{"formula": "Al", "sg": "Fm-3m", "case": "free-standing 1.15 nm thick (111) film, 5 atomic layers, with 7.3 H atoms/nm² adsorbed in an ordered layer on the top face, 300 K, current along [10-1]", "xc": "RPBE on rescaled r²SCAN geometries", "remark": "not checked against measurements", "ballistic conductance per width [G₀/nm]": 15.4, "ballistic conductance per cross-sectional area [×10¹⁵ S/m²]": 1.02, "ratio to the bulk's ballistic conductance per area": 0.706, "ratio to the bulk's conductivity (at the same constant relaxation time)": 0.468, "ratio to the clean film's ballistic conductance (along the same crystal direction)": 0.761}